{"formula": "GaN, layered hexagonal, buckling suppressed by constraint, cation-site dopants Zn (4.17%) and Ge (4.17%)", "case": "cell and ions relaxed to zero stress, single Ga₄₄Zn₂Ge₂N₄₈ SQS cell", "xc": "DFT-r2SCAN", "remark": "not checked against measurements", "energy relative to the wurtzite-type (B4) structure [meV per formula unit]": 486.0}
{"formula": "cubic rocksalt (B1) Zn₀.₆₇Mg₀.₃₃O with 4.17% calcium substitution on the cation sublattice", "case": "cell and ions relaxed to zero stress, single Zn₃₀Mg₁₆Ca₂O₄₈ SQS cell", "xc": "DFT (LDA)", "remark": "the same calculation in r2SCAN+rVV10 missed its lab check", "energy relative to the wurtzite-type (B4) structure [meV per formula unit]": 30.1}
{"formula": "rock-salt Zn₀.₆₇Mg₀.₃₃O with 12.5% Al substitution and 6.25% compensating cation vacancies (both per cation site)", "case": "cell and ions relaxed to zero stress, single Zn₂₃Mg₁₆Al₆O₄₈ SQS cell", "xc": "DFT-r2SCAN", "remark": "the same calculation in r2SCAN+rVV10 missed its lab check", "energy relative to the wurtzite-type (B4) structure [meV per formula unit]": 5.5}
{"formula": "cubic zinc-blende GaN with 16.7% of the cations substituted by Be and 16.7% by Ti", "case": "cell and ions relaxed to zero stress, single Ga₃₂Be₈Ti₈N₄₈ SQS cell", "xc": "HSE06 on r2SCAN+rVV10 geometries", "remark": "not checked against measurements", "energy relative to the wurtzite-type (B4) structure [meV per formula unit]": 10.5}
{"formula": "planar-constrained hexagonal h-ZnS with 25% of the cations replaced by Mg", "case": "cell and ions relaxed to zero stress, single Zn₃₆Mg₁₂S₄₈ SQS cell", "xc": "DFT-r2SCAN", "remark": "not checked against measurements", "energy relative to the wurtzite-type (B4) structure [meV per formula unit]": 281.7}
{"formula": "cubic zinc-blende GaN with 16.7% of the cations substituted by Li and 16.7% by Nb", "case": "cell and ions relaxed to zero stress, single Ga₃₂Li₈Nb₈N₄₈ SQS cell", "xc": "r2SCAN+rVV10", "remark": "not checked against measurements", "energy relative to the wurtzite-type (B4) structure [meV per formula unit]": -19.4}
{"formula": "GaN, layered hexagonal, buckling suppressed by constraint, cation-site dopants Li (4.17%) and Ti (8.33%)", "case": "cell and ions relaxed to zero stress, single Ga₄₂Ti₄Li₂N₄₈ SQS cell", "xc": "HSE06 on r2SCAN+rVV10 geometries", "remark": "not checked against measurements", "energy relative to the wurtzite-type (B4) structure [meV per formula unit]": 379.2}
{"formula": "rock-salt GaN co-doped with 4.17 at.% Be and 4.17 at.% Ge (cation basis)", "case": "cell and ions relaxed to zero stress, single Ga₄₄Be₂Ge₂N₄₈ SQS cell", "xc": "r2SCAN+rVV10", "remark": "this method missed its lab check", "energy relative to the wurtzite-type (B4) structure [meV per formula unit]": 889.5}
{"formula": "zinc blende Al0.67Sc0.33N with Zn on 4.17% of the cation sites and Hf on 4.17% of the cation sites", "case": "stress-free, one quasi-random Al28Sc16Hf2Zn2N48 cell", "xc": "DFT (LDA)", "remark": "not checked against measurements", "energy relative to the wurtzite-type (B4) structure [meV per formula unit]": 115.1}
{"formula": "planar-constrained hexagonal h-ZnO with 16.7% of the cations replaced by Mn", "case": "cell and ions relaxed to zero stress, single Zn₄₀Mn₈O₄₈ SQS cell", "xc": "r2SCAN+rVV10", "remark": "not checked against measurements; a structure has almost no gap, so the k-mesh may be too coarse; sensitive to the k-mesh or electronic state", "energy relative to the wurtzite-type (B4) structure [meV per formula unit]": 88.8}
{"formula": "layered hexagonal (held flat) ZnO with Ti on 4.17% of the cation sites and compensating vacancies on 4.17% of the cation sites", "case": "stress-free, one quasi-random Zn44Ti2O48 cell", "xc": "r2SCAN+rVV10", "remark": "not checked against measurements", "energy relative to the wurtzite-type (B4) structure [meV per formula unit]": 68.2}
{"formula": "GaN, layered hexagonal, buckling suppressed by constraint, cation-site dopants Mg (12.5%) and Ge (12.5%)", "case": "cell and ions relaxed to zero stress, single Ga₃₆Mg₆Ge₆N₄₈ SQS cell", "xc": "HSE06 on r2SCAN+rVV10 geometries", "remark": "not checked against measurements", "energy relative to the wurtzite-type (B4) structure [meV per formula unit]": 419.5}
{"formula": "zinc blende ZnO doped with Ga on 8.33% of cation sites, charge-compensated by cation vacancies on 4.17% of cation sites", "case": "cell and ions relaxed to zero stress, single Zn₄₂Ga₄O₄₈ SQS cell", "xc": "DFT-r2SCAN", "remark": "not checked against measurements", "energy relative to the wurtzite-type (B4) structure [meV per formula unit]": 22.1}
{"formula": "cubic rocksalt (B1) ZnS with 50% magnesium substitution on the cation sublattice", "case": "cell and ions relaxed to zero stress, single Zn₂₄Mg₂₄S₄₈ SQS cell", "xc": "r2SCAN+rVV10", "remark": "this method missed its lab check", "energy relative to the wurtzite-type (B4) structure [meV per formula unit]": 225.8}
{"formula": "cubic zinc-blende GaN with 4.17% of the cations substituted by Mg and 4.17% by Ge", "case": "cell and ions relaxed to zero stress, single Ga₄₄Mg₂Ge₂N₄₈ SQS cell", "xc": "r2SCAN+rVV10", "remark": "not checked against measurements", "energy relative to the wurtzite-type (B4) structure [meV per formula unit]": 22.1}
{"formula": "zinc blende AlN with Ca on 6.25% of the cation sites and compensating vacancies on 2.08% of the N sites", "case": "stress-free, one quasi-random Al45Ca3N47 cell", "xc": "DFT-PBEsol", "remark": "not checked against measurements", "energy relative to the wurtzite-type (B4) structure [meV per formula unit]": 54.3}
{"formula": "zincblende AlN with 2.08% of the cations replaced by Si and 2.08% of the anions by C", "case": "cell and ions relaxed to zero stress, single Al₄₇SiCN₄₇ SQS cell", "xc": "HSE06 on r2SCAN+rVV10 geometries", "remark": "not checked against measurements", "energy relative to the wurtzite-type (B4) structure [meV per formula unit]": 51.8}
{"formula": "rock salt GaN with Li on 12.5% of the cation sites and Zr on 25% of the cation sites", "case": "stress-free, one quasi-random Ga30Zr12Li6N48 cell", "xc": "r2SCAN+rVV10", "remark": "this method missed its lab check", "energy relative to the wurtzite-type (B4) structure [meV per formula unit]": 278.1}
{"formula": "zinc blende AlN with Sr on 8.33% of the cation sites and Zr on 8.33% of the cation sites", "case": "stress-free, one quasi-random Al40Sr4Zr4N48 cell", "xc": "DFT-r2SCAN", "remark": "not checked against measurements", "energy relative to the wurtzite-type (B4) structure [meV per formula unit]": 51.5}
{"formula": "ZnO, layered hexagonal, buckling suppressed by constraint, cation-site dopants Na (8.33%) and Sc (8.33%)", "case": "cell and ions relaxed to zero stress, single Zn₄₀Na₄Sc₄O₄₈ SQS cell", "xc": "HSE06 on r2SCAN+rVV10 geometries", "remark": "not checked against measurements", "energy relative to the wurtzite-type (B4) structure [meV per formula unit]": 70.8}
{"formula": "rock salt Al0.67Sc0.33N with C on 2.08% of the anion sites and O on 2.08% of the anion sites", "case": "cell and ions relaxed to zero stress, single Al₃₂Sc₁₆CN₄₆O SQS cell", "xc": "DFT (LDA)", "remark": "the same calculation in r2SCAN+rVV10 missed its lab check", "energy relative to the wurtzite-type (B4) structure [meV per formula unit]": 10.3}
{"formula": "rock-salt AlN co-doped with 16.7 at.% Zn and 16.7 at.% Ge (cation basis)", "case": "cell and ions relaxed to zero stress, single Al₃₂Zn₈Ge₈N₄₈ SQS cell", "xc": "DFT-PBEsol", "remark": "the same calculation in r2SCAN+rVV10 missed its lab check", "energy relative to the wurtzite-type (B4) structure [meV per formula unit]": 408.0}
{"formula": "cubic zinc-blende Al₀.₇₅Sc₀.₂₅N with 4.17% of the cations substituted by Zn and 4.17% by Hf", "case": "cell and ions relaxed to zero stress, single Al₃₂Sc₁₂Hf₂Zn₂N₄₈ SQS cell", "xc": "r2SCAN+rVV10", "remark": "not checked against measurements", "energy relative to the wurtzite-type (B4) structure [meV per formula unit]": 107.7}
{"formula": "cubic zinc-blende ZnO with 16.7% of the cations substituted by Li and 16.7% by Y", "case": "cell and ions relaxed to zero stress, single Zn₃₂Li₈Y₈O₄₈ SQS cell", "xc": "HSE06 on r2SCAN+rVV10 geometries", "remark": "not checked against measurements", "energy relative to the wurtzite-type (B4) structure [meV per formula unit]": 47.3}
{"formula": "rock-salt AlN co-doped with 12.5 at.% Zn and 4.17 at.% W (cation basis)", "case": "cell and ions relaxed to zero stress, single Al₄₀Zn₆W₂N₄₈ SQS cell", "xc": "r2SCAN+rVV10", "remark": "this method missed its lab check", "energy relative to the wurtzite-type (B4) structure [meV per formula unit]": 297.5}
{"formula": "cubic (B1) Al₀.₇₅Sc₀.₂₅N with 2.08% cation-site Be and 2.08% anion-site O substitution", "case": "cell and ions relaxed to zero stress, single Al₃₅Sc₁₂BeN₄₇O SQS cell", "xc": "HSE06 on r2SCAN+rVV10 geometries", "remark": "the same calculation in r2SCAN+rVV10 missed its lab check", "energy relative to the wurtzite-type (B4) structure [meV per formula unit]": 169.2}
{"formula": "cubic rocksalt (B1) ZnS with 41.7% calcium substitution on the cation sublattice", "case": "cell and ions relaxed to zero stress, single Zn₂₈Ca₂₀S₄₈ SQS cell", "xc": "DFT (LDA)", "remark": "the same calculation in r2SCAN+rVV10 missed its lab check", "energy relative to the wurtzite-type (B4) structure [meV per formula unit]": 36.8}
{"formula": "layered hexagonal (held flat) ZnO with Sc on 8.33% of the cation sites and compensating vacancies on 4.17% of the cation sites", "case": "stress-free, one quasi-random Zn42Sc4O48 cell", "xc": "DFT-PBEsol", "remark": "not checked against measurements", "energy relative to the wurtzite-type (B4) structure [meV per formula unit]": 65.5}
{"formula": "zinc blende GaN with Sr on 25% of the cation sites and Ge on 25% of the cation sites", "case": "stress-free, one quasi-random Ga24Sr12Ge12N48 cell", "xc": "DFT-PBEsol", "remark": "not checked against measurements", "energy relative to the wurtzite-type (B4) structure [meV per formula unit]": 87.0}
{"formula": "zinc blende Zn0.67Mg0.33O with Ti on 4.17% of the cation sites and compensating vacancies on 4.17% of the cation sites", "case": "stress-free, one quasi-random Zn28Mg16Ti2O48 cell", "xc": "HSE06 on r2SCAN+rVV10 geometries", "remark": "not checked against measurements", "energy relative to the wurtzite-type (B4) structure [meV per formula unit]": 47.5}
{"formula": "Se-substituted zinc blende ZnO (4.17% of anion sites)", "case": "no applied stress or strain, modeled with a Zn₄₈O₄₆Se₂ cell", "xc": "r2SCAN+rVV10", "remark": "not checked against measurements", "energy relative to the wurtzite-type (B4) structure [meV per formula unit]": 17.4}
{"formula": "planar-constrained hexagonal h-ZnS with 4.17% of the cations replaced by Mg", "case": "cell and ions relaxed to zero stress, single Zn₄₆Mg₂S₄₈ SQS cell", "xc": "DFT-PBEsol", "remark": "not checked against measurements", "energy relative to the wurtzite-type (B4) structure [meV per formula unit]": 327.1}